| Formula | Symmetry | System | Theory | Remark | E_form [eV/atom] | measured |
|---|---|---|---|---|---|---|
| GeTi2O6 | C222 | - | DFT-LDA | doubtful: it includes the strain energy of another functional's geometry | -2.8 | - |
| Y3Sc2BN6 | P2/m | - | r2SCAN meta-GGA | - | -1.3 | - |
| zinc-blende GaSb | F-43m | - | r2SCAN meta-GGA | doubtful: it includes the strain energy of another functional's geometry | -0.2 | formation enthalpy -0.217 eV/atom (298 K) |
| GaTe | - | sheet | DFT (PBEsol) | - | -0.3 | - |
| TiVO4 | Cmmm | - | DFT-LDA | doubtful: it includes the strain energy of another functional's geometry | -3.1 | - |
| Na2HfWO6 | C2 | - | DFT (PBE) | - | -2.5 | - |
| HfTi2SnO8 | #44 | - | DFT (PBE) | - | -2.8 | - |
| Ni2TeSe2O8 | #15 | - | PBE+U | - | -1.3 | - |
| Nb2O5 | #11 | - | r2SCAN meta-GGA | doubtful: it includes the strain energy of another functional's geometry | -2.9 | Nb2O5 (phase not stated): formation enthalpy -462.96 kcal/mol (298 K) |
| Ba2ZrTiO6 | #225 | - | DFT (PBE) | doubtful: it includes the strain energy of another functional's geometry | -3.2 | - |
| ordered Ge0.5Si0.5O2 | #109 | - | DFT-LDA | doubtful: it includes the strain energy of another functional's geometry | -2.5 | - |
| HfZrNbSe6 | #156 | - | PBE+D3(BJ) | - | -1.1 | - |
| ordered Hf0.25Zr0.75N | #164 | ordered P-3m1 structure with 25% unlike-atom pairs | r2SCAN meta-GGA | - | -2.0 | - |
| PbTiO2Te | #123 | - | DFT (PBEsol) | - | -1.3 | - |
| Nb3WMo3 | #160 | - | PET-OMAD-S (machine-learned potential) | - | 0.3 | - |
| TeMoO6 | #123 | - | DFT (PBEsol) | - | -1.4 | - |